Calculated properties

PBEsol run on kyanite (Al₂SiO₅), -2.4% [100] uniaxial strain, lateral dimensions fixed finished: electron band mass = 0.41 m_e
RPA@r2SCAN run on SrMg2P2 (space group I4/mmm) finished: E_form = -1.02 eV atom⁻¹
PBEsol run on RuPtP (space group F4̄3m) finished: electronic DOS in a window of about ±0.2 eV centered on the Fermi energy = 0.347 states/eV per atom, Fermi velocity averaged over the Fermi surface = 8.332 10⁵ m/s, G_H = 100.8 GPa, VRH-averaged elastic modulus E = 267.6 GPa, elastic modulus C11 = 525.2 GPa, elastic modulus C12 = 126.5 GPa
HISS run on BaAgZn2 (space group R-3m) finished: atomic volume = 26.6 Å³/atom